First-principles data

r²SCAN+rVV10 gives Ca3Sb2Te2S4 (No. 166) an electrons per atom (filled shells, Sb 5s) of 1.9, a band centre from the valence band top (filled shells, Sb 5s) of -8.50 eV, an electrons per atom (filled shells, Sb 5p) of 2.6, an electrons per atom (filled shells, Te 5s) of 1.9, a band centre from the valence band top (filled shells, Te 5s) of -11.03 eV and an electrons per atom (filled shells, Te 5p) of 4.2. r²SCAN+rVV10 shifted to the HSE06 gap predicts that C4H2N2O4 (P212121) has an onset of direct absorption at 1 per μm of 3.34 eV, a theoretical onset above band gap of 0.15 eV, an onset of direct absorption at 10 per μm of 4.39 eV, a direct absorption at 589 nm of 0.00 per μm and an efficiency of an ideal solar cell 0.5 μm thick by direct absorption of 1.9 %.